According to GGA-PBEsol, the (110) surface of tetragonal WSi2 (I4/mmm) (6.8 Å film) has a surface energy of 2.52 J/m².
According to AM05, the (10-10) surface of wurtzite AlP (P63mc) (13.4 Å film) has a surface energy of 0.84 J/m².
At the GGA-PBE level, the (010) surface of ZrPtSi (Pnma) (3.9 Å film) shows a surface energy of 2.11 J/m².
At the GGA-PBE level, the rhombohedral LaOF (11-20) surface (R-3m, #166) (8.0 Å film) (remark: doubtful: it includes the strain energy of another functional's geometry) shows a surface energy of 0.75 J/m².
According to GGA-PBEsol, the (11-20) surface of HfLiGa (P-6m2) (4.4 Å film) (remark: doubtful: it includes the strain energy of another functional's geometry) has a surface energy of 1.37 J/m².
According to LDA+U, the TiSiO$_{4}$ (100) surface (Cmmm, #65) (9.4 Å film) (remark: doubtful: it includes the strain energy of another functional's geometry) has a surface energy of 1.36 J/m².
According to GGA-PBE, the Hg$_{2}$AsI (11-20) surface (R3m, #160) (6.7 Å film) (remark: doubtful: it includes the strain energy of another functional's geometry) has a surface energy of 0.16 J/m².
According to GGA-PBEsol, the TaVC$_{2}$ (110) surface (P4/mmm, #123) (6.5 Å film) has a surface energy of 1.66 J/m².
According to GGA-PBE, the KNO$_{3}$ (11-20) surface (R3m, #160) (8.3 Å film) has a surface energy of 0.18 J/m².
At the GGA-PBE level, the AlAs (110) surface (10.1 Å film) shows a surface energy of 0.72 J/m².
At the GGA-PBEsol level, the NaAgO$_{2}$ (100) surface (C2/m, #12) (11.2 Å film) shows a surface energy of 0.25 J/m².
According to GGA-PBE, the Ti$_{2}$CN (11-20) surface (R-3m, #166) (9.0 Å film) (remark: doubtful: it includes the strain energy of another functional's geometry) has a surface energy of 3.16 J/m².
According to LDA, the (100) surface of MoWSi4 (Cmmm) (9.0 Å film) (remark: doubtful: it includes the strain energy of another functional's geometry) has a surface energy of 2.67 J/m².
At the SevenNet-l3i5 (machine-learned potential) level, the ZnO (10-10) surface (5.7 Å film) shows a surface energy of 0.79 J/m².
At the GGA-PBEsol level, the VTiSi$_{2}$ (010) surface (Cmmm, #65) (8.4 Å film) shows a surface energy of 1.52 J/m².
According to GGA-PBE, the (11-20) surface of TiS (P-6m2) (11.2 Å film) (remark: doubtful: it includes the strain energy of another functional's geometry) has a surface energy of 1.73 J/m².
According to PET-OMat-S (machine-learned potential), the In$_{3}$AsP$_{2}$ (110) surface (P4mm, #99) (11.3 Å film) has a surface energy of 0.26 J/m².
At the GGA-PBE level, the (110) surface of VNbN2 (Cmc21) (11.8 Å film) (remark: doubtful: it includes the strain energy of another functional's geometry) shows a surface energy of 2.78 J/m².
At the PET-OMat-S (machine-learned potential) level, the (100) surface of CoCu (C2/m) (12.3 Å film) shows a surface energy of 1.63 J/m².
At the PBE+D3 level, the CSi$_{3}$ (11-20) surface (R3m, #160) (6.8 Å film) (remark: doubtful: it includes the strain energy of another functional's geometry) shows a surface energy of 1.12 J/m².
At the RPBE+D3 level, the Ga$_{3}$PAs$_{2}$ (010) surface (Imm2, #44) (17.8 Å film) shows a surface energy of 0.75 J/m².
According to LDA, the α-ScHO$_{2}$ (010) surface (Pnma, #62) (8.1 Å film) (remark: doubtful: it includes the strain energy of another functional's geometry) has a surface energy of 1.60 J/m².
According to GGA-PBEsol, the AlTaO$_{4}$ (100) surface (C2/m, #12) (17.4 Å film) has a surface energy of 1.57 J/m².
At the PET-MAD-S 1.6 (machine-learned potential) level, the Li$_{4}$BaP$_{2}$ (110) surface (I4$_{1}$/amd, #141) (8.2 Å film) shows a surface energy of 0.87 J/m².
At the MACE-MPA-0 (machine-learned potential) level, the In$_{3}$PAsSb (010) surface (Cm, #8) (6.6 Å film) shows a surface energy of 0.45 J/m².
According to PET-OMat-S (machine-learned potential), the LiTaO$_{3}$ (010) surface (Cmcm, #63) (3.8 Å film) has a surface energy of 2.81 J/m².
At the GGA-PBEsol level, the TaTiSi$_{2}$ (100) surface (Cmmm, #65) (10.7 Å film) (remark: doubtful: it includes the strain energy of another functional's geometry) shows a surface energy of 2.26 J/m².
At the GGA-PBEsol level, the (11-20) surface of ScGaN2 (R-3m) (4.7 Å film) shows a surface energy of 2.54 J/m².
According to MACE-MPA-0 (machine-learned potential), the Co$_{6}$Pd (100) surface (C2/m, #12) (12.6 Å film) has a surface energy of 2.22 J/m².
According to MACE-MPA-0 (machine-learned potential), the In$_{2}$Al$_{3}$P$_{5}$ (100) surface (Imm2, #44) (8.0 Å film) has a surface energy of 0.67 J/m².
According to r²SCAN, the Li$_{3}$Ga$_{2}$ (0001) surface (R-3m, #166) (9.2 Å film) (remark: doubtful: it includes the strain energy of another functional's geometry) has a surface energy of 1.99 J/m².
At the MACE-MPA-0+D3(BJ) (machine-learned potential) level, the NbVO$_{5}$ (010) surface (Cm, #8) (5.5 Å film) shows a surface energy of 0.62 J/m².